Calculated properties

According to HSE06, interstitial Zn near the a-SiO2/a-InGaZnO4 interface (model 2) (0.7 Å into the amorphous SiO2 from interface 1, bonded to 4 O at charge +2, bonded to 4 O at charge 0) (remark: one site in one model; this method missed its lab check) has an isotropic HFCC (115In) of the atom with the largest spin population, charge state +1 of 10270.2 MHz.
According to HSE06, H_i near HfO2/In-terminated InP(001) (0.5 Å into the amorphous HfO2 from interface 2, the lower cation-terminated (001) face of InP against HfO2, bonded to 1 H at charge +1, bonded to 1 Hf + 1 In at charge -1) (remark: one site in one model; the defect moves or rebonds away from this site; a charge may be bound only by the small cell; this method missed its lab check) has an isotropic HFCC (115In) of the atom with the largest spin population, charge state 0 of 3968.0 MHz.